Calculated properties

r2SCAN on HSE06 geometries gives fluorine incorporated on the oxygen sublattice adjacent to gallium incorporated on the magnesium sublattice in magnesia (MgO) (Fm-3m, No. 225) (charge +1, spin 1/2, about C4v symmetry, nucleus: O with 6 Mg at 2.07 to 2.14 Å, 3.67 Å from the atom with the most spin, mean of 4 alike) (remark: this charge is never the stable one; in a test radical the isotropic part was over 25% off the all-electron value) a ¹⁷O hyperfine coupling (Axx + Ayy + Azz)/3 of -4.31 MHz and a ¹⁷O dipolar hyperfine coupling T (A∥ = a_iso + 2T) of -0.52 MHz.
PBEsol on HSE06 geometries predicts that Si on Hf's site next to Ta on Hf's site in HfO2 (Pca21) (charge -2, spin 1/2, about C1 symmetry, nucleus: O with 3 Hf at 2.09 to 2.25 Å and 1 Ta at 2.21 Å, 2.21 Å from the atom with the most spin) (remark: the electron may be partly the host's own) has a ¹⁷O hyperfine coupling (Axx + Ayy + Azz)/3 of 0.90 MHz, a ¹⁷O dipolar hyperfine coupling T (A∥ = a_iso + 2T) of -3.71 MHz, a ¹⁷O nuclear quadrupole coupling e²Qq/h of -1.73 MHz and a net unpaired spin inside the atomic Voronoi polyhedron of 0.036 electrons.
DD-PBE0 on HSE06 geometries predicts that indium incorporated on the gallium sublattice adjacent to a gallium vacancy defect in beta-gallium(III) oxide (charge -1, spin 1, on the Ga site with 4 O at a mean 1.84 Å and the Ga site with 6 O at a mean 2.00 Å, about Cs symmetry, nucleus: O with 2 Ga at 1.97 to 1.98 Å, 7.45 Å from the atom with the most spin) has a ¹⁷O hyperfine coupling (Axx + Ayy + Azz)/3 of -24.7 MHz, a ¹⁷O dipolar hyperfine coupling T (A∥ = a_iso + 2T) of -67.9 MHz, a ¹⁷O nuclear quadrupole coupling e²Qq/h of -14.7 MHz and a net unpaired spin inside the atomic Voronoi polyhedron of 0.933 electrons.
DD-PBE0 on HSE06 geometries gives Si on Al's site next to Zn on Al's site in alpha-Al2O3 (R-3c) (charge -1, spin 1/2, about C1 symmetry, nucleus: O with 1 Si at 1.74 Å and 3 Al at 1.89 to 2.08 Å, 1.74 Å from the atom with the most spin) (remark: this charge is never the stable one) a ¹⁷O hyperfine coupling (Axx + Ayy + Azz)/3 of -104 MHz, a ¹⁷O dipolar hyperfine coupling T (A∥ = a_iso + 2T) of -8.13 MHz and a net unpaired spin inside the atomic Voronoi polyhedron of 0.054 electrons.
DD-PBE0 on HSE06 geometries gives phosphorus incorporated on the silicon sublattice adjacent to phosphorus incorporated on the silicon sublattice in zircon-type hafnium orthosilicate (charge -1, spin 1/2, about C1 symmetry, nucleus: O with 1 P at 1.72 Å and 2 Hf at 2.11 to 2.12 Å, 1.72 Å from the atom with the most spin, the lower in isotropic coupling's size of 2 such) (remark: this charge is never the stable one) a ¹⁷O hyperfine coupling (Axx + Ayy + Azz)/3 of -46.4 MHz, a ¹⁷O dipolar hyperfine coupling T (A∥ = a_iso + 2T) of -14.4 MHz, a ¹⁷O nuclear quadrupole coupling e²Qq/h of -3.83 MHz and a net unpaired spin inside the atomic Voronoi polyhedron of 0.097 electrons.
DD-PBE0 on HSE06 geometries predicts that Rh on Ti's site in tetragonal SrTiO3 (I4/mcm) (charge +1, spin 1, about C1 symmetry, nucleus: O with 1 Rh at 1.95 Å, 1 Ti at 2.02 Å and 3 Sr at 2.69 to 2.77 Å, 1.95 Å from the atom with the most spin, mean of 2 alike) (remark: some of the distortion may be the host's own) has a ¹⁷O hyperfine coupling (Axx + Ayy + Azz)/3 of -1.61 MHz, a ¹⁷O dipolar hyperfine coupling T (A∥ = a_iso + 2T) of -5.34 MHz, a ¹⁷O nuclear quadrupole coupling e²Qq/h of -6.61 MHz and a net unpaired spin inside the atomic Voronoi polyhedron of 0.052 electrons.
r2SCAN on HSE06 geometries predicts that ruthenium incorporated on the zirconium sublattice in m-zirconium dioxide (charge +2, spin 1, about C1 symmetry, nucleus: O with 1 Ru at 1.99 Å and 2 Zr at 2.12 to 2.13 Å, 1.99 Å from the atom with the most spin) (remark: the ground state is unsure; in a test radical the isotropic part was over 25% off the all-electron value) has a ¹⁷O hyperfine coupling (Axx + Ayy + Azz)/3 of -5.90 MHz and a ¹⁷O dipolar hyperfine coupling T (A∥ = a_iso + 2T) of -4.04 MHz.
DD-PBE0 on HSE06 geometries predicts that scandium incorporated on the hafnium sublattice in ordered Hf₀.₅Zr₀.₅O₂ (Pc, No. 7) (polar orthorhombic phase, Hf and Zr in alternate (001) planes, charge +1, spin 1, about C1 symmetry, nucleus: O with 1 Sc at 2.15 Å, 1 Hf at 2.25 Å and 1 Zr at 2.27 Å, with the most spin, mean of 2 alike) (remark: a lower, rearranged state exists) has a ¹⁷O hyperfine coupling (Axx + Ayy + Azz)/3 of -21.2 MHz, a ¹⁷O dipolar hyperfine coupling T (A∥ = a_iso + 2T) of -58.9 MHz, a ¹⁷O nuclear quadrupole coupling e²Qq/h of -13.3 MHz and a net unpaired spin inside the atomic Voronoi polyhedron of 0.788 electrons.
r2SCAN on HSE06 geometries predicts that zirconium incorporated on the silicon sublattice adjacent to zirconium incorporated on the silicon sublattice in α-quartz silicon dioxide (P3₂21, No. 154) (charge -1, spin 1/2, about C1 symmetry, nucleus: O with 2 Zr at 1.93 to 1.98 Å, 1.98 Å from the atom with the most spin) (remark: a lower, rearranged state exists; in a test radical the isotropic part was over 25% off the all-electron value) has a ¹⁷O hyperfine coupling (Axx + Ayy + Azz)/3 of -5.42 MHz and a ¹⁷O dipolar hyperfine coupling T (A∥ = a_iso + 2T) of -9.83 MHz.
DD-PBE0 on HSE06 geometries gives a substitutional oxygen impurity adjacent to a vacancy in cubic diamond (carbon) (charge +1, spin 1/2, about Cs symmetry, nucleus: O with 3 C at 1.54 Å, part of the defect, 2.75 Å from the atom with the most spin) (remark: may be spin-contaminated) a ¹⁷O hyperfine coupling (Axx + Ayy + Azz)/3 of -0.18 MHz, a ¹⁷O dipolar hyperfine coupling T (A∥ = a_iso + 2T) of -1.43 MHz, a ¹⁷O nuclear quadrupole coupling e²Qq/h of 12.6 MHz and a net unpaired spin inside the atomic Voronoi polyhedron of 0.009 electrons.
DD-PBE0 on HSE06 geometries predicts that an oxygen vacancy defect in rutile (titania) (charge 0, spin 1, about C1 symmetry, nucleus: O with 3 Ti at 1.75 to 2.03 Å, 7.2 Å from the atom with the most spin) has a ¹⁷O hyperfine coupling (Axx + Ayy + Azz)/3 of 2.62 MHz, a ¹⁷O dipolar hyperfine coupling T (A∥ = a_iso + 2T) of -1.05 MHz, a ¹⁷O nuclear quadrupole coupling e²Qq/h of 1.32 MHz and a net unpaired spin inside the atomic Voronoi polyhedron of 0.012 electrons.
HSE06 predicts that Fe on Y's site in cubic Y2O3 (Ia-3) (charge -2, spin 3/2, on the Y site with 6 O at a mean 2.28 Å, about C1 symmetry, nucleus: O with 4 Y at 2.22 to 2.29 Å, 3.72 Å from the atom with the most spin) has a ¹⁷O hyperfine coupling (Axx + Ayy + Azz)/3 of 3.73 MHz, a ¹⁷O dipolar hyperfine coupling T (A∥ = a_iso + 2T) of 0.68 MHz, a net unpaired spin inside the atomic Voronoi polyhedron of -0.045 electrons, a s-orbital spin population in the atom's PAW sphere of -0.001 electrons and an atomic p spin population ρp (PAW sphere) of -0.011 electrons.
DD-PBE0 on HSE06 geometries gives lithium incorporated on the zinc sublattice adjacent to lithium incorporated on the zinc sublattice in IGZO (InGaZnO₄) (P2/m, No. 10) (Ga and Zn ordered in rows, charge -1, spin 1/2, about Cs symmetry, nucleus: O with 1 Ga at 1.89 Å and 2 Li at 2.01 Å, with the most spin) a ¹⁷O hyperfine coupling (Axx + Ayy + Azz)/3 of -44.9 MHz, a ¹⁷O dipolar hyperfine coupling T (A∥ = a_iso + 2T) of -130 MHz, a ¹⁷O nuclear quadrupole coupling e²Qq/h of -15.1 MHz and a net unpaired spin inside the atomic Voronoi polyhedron of 0.875 electrons.
r2SCAN on HSE06 geometries gives silver incorporated on the zinc sublattice adjacent to fluorine incorporated on the oxygen sublattice in wurtzite zinc(II) oxide (charge +1, spin 1/2, about Cs symmetry, nucleus: O with 3 Zn at 1.94 to 1.99 Å and 1 Ag at 2.05 Å, 2.05 Å from the atom with the most spin, mean of 2 alike) (remark: in a test radical the isotropic part was over 25% off the all-electron value) a ¹⁷O hyperfine coupling (Axx + Ayy + Azz)/3 of -23.1 MHz and a ¹⁷O dipolar hyperfine coupling T (A∥ = a_iso + 2T) of -22.5 MHz.
r2SCAN on HSE06 geometries predicts that As on Ge's site next to As on Ge's site in rutile GeO2 (P42/mnm) (charge +1, spin 1/2, about C2v symmetry, nucleus: O with 1 As at 1.88 Å and 2 Ge at 1.88 to 1.93 Å, 1.88 Å from the atom with the most spin, mean of 2 alike) (remark: this charge is never the stable one; in a test radical the isotropic part was over 25% off the all-electron value) has a ¹⁷O hyperfine coupling (Axx + Ayy + Azz)/3 of -85.4 MHz and a ¹⁷O dipolar hyperfine coupling T (A∥ = a_iso + 2T) of -12.9 MHz.
PBEsol on HSE06 geometries predicts that Al on Si's site next to B on Si's site in Si2N2O (Cmc21) (charge -1, spin 1/2, about C1 symmetry, nucleus: O with 1 B at 1.46 Å and 1 Si at 1.61 Å, 2.42 Å from the atom with the most spin) has a ¹⁷O hyperfine coupling (Axx + Ayy + Azz)/3 of -17.3 MHz, a ¹⁷O dipolar hyperfine coupling T (A∥ = a_iso + 2T) of -9.68 MHz, a ¹⁷O nuclear quadrupole coupling e²Qq/h of -5.79 MHz and a net unpaired spin inside the atomic Voronoi polyhedron of 0.059 electrons.